Computed values

When Nb5Ni4As4 in I4/m is calculated with r²SCAN, the density of electronic states at εF is 0.48 per eV per atom.
When Ti3TaAl2 in P-3m1 is calculated with r²SCAN, the density of electronic states at εF is 1.05 per eV per atom.
We ran r²SCAN on Y2AuSn3 in Fmmm and found that its density of electronic states at εF is 0.42 per eV per atom.
We ran r²SCAN on Hf3CoIrCuAl3 in P-6 and found that its density of electronic states at εF is 0.21 per eV per atom.
When VMnRu2 in P4/mmm is calculated with r²SCAN, the density of electronic states at εF is 0.60 per eV per atom.
We ran r²SCAN on Mg2Zn in P-62m and found that its density of electronic states at εF is 0.28 per eV per atom.
When LaPt3In2 in Pnma is calculated with r²SCAN, the density of electronic states at εF is 0.34 per eV per atom.
When SrRu2Sn3 in Cmcm is calculated with r²SCAN, the density of electronic states at εF is 0.56 per eV per atom.
When cubic Laves phase TaCo2 is calculated with r²SCAN, the density of electronic states at εF is 0.68 per eV per atom.
We ran r²SCAN on Ca4CuAu in C2/c and found that its density of electronic states at εF is 0.69 per eV per atom.
We ran r²SCAN on CaLa2Ag in Immm and found that its density of electronic states at εF is 1.28 per eV per atom.
We ran r²SCAN on Hf4GeP in P4/mcc and found that its density of electronic states at εF is 0.32 per eV per atom.
When Hf3Zr4TiN8 in R-3m is calculated with r²SCAN, the density of electronic states at εF is 0.34 per eV per atom.
When BiTiGeO6 in P-31c is calculated with r²SCAN, the density of electronic states at εF is 0.28 per eV per atom.
We ran r²SCAN on Sc5GeTe4 in I4/m and found that its density of electronic states at εF is 0.64 per eV per atom.
When CsAmSe2 in R-3m is calculated with r2SCAN+rVV10, the density of electronic states at εF is 0.66 per eV per atom.
We ran r²SCAN on Sc2Hf3TiN6 in C2/m and found that its density of electronic states at εF is 0.27 per eV per atom.
When Hg2TlBr in Cmcm is calculated with r2SCAN+rVV10, the density of electronic states at εF is 0.099 per eV per atom.
We ran r²SCAN on Ta5Cr4Fe in P4/mmm and found that its density of electronic states at εF is 0.64 per eV per atom.
When C24H24Cl6Sb in P-1 is calculated with r2SCAN+rVV10, the density of electronic states at εF is 0.045 per eV per atom.
We ran r²SCAN on La2Pd6As in C2/m and found that its density of electronic states at εF is 0.70 per eV per atom.
When La2Ga3Al5 in P-4m2 is calculated with r²SCAN, the density of electronic states at εF is 0.48 per eV per atom.
When Sr2Rh3Ge2 in Pmma is calculated with r²SCAN, the density of electronic states at εF is 0.50 per eV per atom.
When MAX-phase Ti2GaC is calculated with r²SCAN, the density of electronic states at εF is 0.31 per eV per atom.